DFT results

| Formula | Space group | System | Functional | Remark | Result |
|---|---|---|---|---|---|
| tetragonal SmBi2O4Cl | P4/mmm | - | SOGGA | - | theoretical band gap 0.00 eV |
| tetragonal Pb3ZnS4 | P4/mmm | - | PET-MAD-S 1.6 (machine-learned potential) | - | shear modulus (VRH average) 23.43 GPa; Young's modulus (Voigt–Reuss–Hill average) 61.13 GPa; C11 87.96 GPa; C12 52.28 GPa; C13 20.86 GPa; C33 105.6 GPa |
| rhombohedral Mg2AuCu3 | R-3m | - | DFT-r2SCAN | - | formation energy per atom -0.23 eV atom⁻¹ |
| orthorhombic CaSnO2 | Pmmn | - | mBEEF | - | strong-absorption edge at α = 10 × 10⁴ cm⁻¹ 0.876 eV; reflectivity R(λ = 589 nm) 9.186 %; n at 589 nm 1.841; optical extinction coefficient at a wavelength of 589 nm 0.194; n at 193 nm 1.802; optical extinction coefficient at a wavelength of 193 nm 1.306 |
| LaSn | Cmcm | - | DFT-PBEsol | - | volume 30.9 Å^3/atom |
| TiPtS2Se2 | P-3m1 | -2.25% biaxial strain in the (11-20) plane | r2SCAN+rVV10 | - | volume 20.1 Å^3/atom |
| monoclinic Nb5Ir | C2/m | - | DFT-r2SCAN | - | bulk modulus K 210 GPa |
| trigonal As2WTe3 | P-3m1 | - | rev-vdW-DF2 | - | formation energy per atom 0.33 eV atom⁻¹ |
| orthorhombic UWB4 | Cmmm | - | DFT-r2SCAN | - | magnetic moment per atom 0.31 Bohr magnetons per atom |
| Cu4Sb6N12O | I-43m | - | PBEsol+DMFT | - | largest long-lived d-shell local moment in the paramagnetic state 0.916 Bohr magnetons; largest instantaneous d-electron local moment 0.975 Bohr magnetons |
| tetragonal VRe7 | P4/mmm | - | OFR2 | - | volume 14.5 Å^3/atom |
| hexagonal Mn4NiC2As | P-6m2 | -0.8% biaxial strain in the (11-20) plane | HISS | - | theoretical band gap 0.00 eV |
| monoclinic NbPtS2Se2 | Pm | at 2 GPa | r2SCAN+D3(BJ) | - | lattice parameter a 5.703 Å; b lattice parameter 3.494 Å; cell length c 5.894 Å; mass density 7.213 g/cm^3; mean nearest-neighbour (NN) spacing 2.451 Å; smallest first-neighbour distance of platinum 2.400 Å |
| hexagonal CaIrO3 | P6322 | +1.5% biaxial strain in the (0001) plane | DFT-HSE06 | - | near-Fermi-level density of states (DOS, window half-width ≈ 0.2 eV) 0.391 states/eV per atom; average in-plane normal stress (+ tensile, − compressive) 2.922 GPa |
| tetragonal HfSiO4 | I41/amd | -0.5% uniaxial strain along [001] | DFT-r2SCAN | doubtful | me* 3.33 m₀ |
| orthorhombic HfTa3Zr4 | Cmmm | - | DFT-r2SCAN | - | mass density 10.76 g/cm^3; mean nearest-neighbour (NN) spacing 2.954 Å; lattice parameter a 7.074 Å; b lattice parameter 13.85 Å; cell length c 3.420 Å; ⟨d⟩ from the Zr site to its 14 NNs 3.214 Å |